{"formula": "Sn_Ga defect near the interface between amorphous SiO₂ and the amorphous InGaZnO₄ beneath it", "case": "2.6 Å deep in a-InGaZnO₄, measured from interface 1", "xc": "r²SCAN", "remark": "one site in one model; shallow levels aren't counted", "stable defect charge from VBM to CBM of amorphous InGaZnO₄ [e]": 1}
{"formula": "O vacancy with 2 added F atoms near the amorphous Al₂O₃/amorphous InGaZnO₄ interface", "case": "1.4 Å deep in a-Al₂O₃, measured from interface 2", "xc": "r²SCAN", "remark": "one site in one model; shallow levels aren't counted", "stable defect charge from VBM to CBM of amorphous InGaZnO₄ [e]": 0.00}
{"formula": "an O vacancy with added H near the interface of amorphous HfO2 on amorphous InGaZnO4", "case": "5.7 Å into the amorphous HfO2 from interface 1", "xc": "HISS", "remark": "one site in one model; shallow levels aren't counted; the passivant doesn't stay bonded at the defect; includes a wider rearrangement of the stack", "stable defect charge from VBM to CBM of amorphous InGaZnO₄ [e]": 3}